{"compound": "NaTaS3", "space_group": "R3c", "method": "SevenNet-0+D3(BJ) (machine-learned potential)", "V/N [Å³/atom]": 21.1}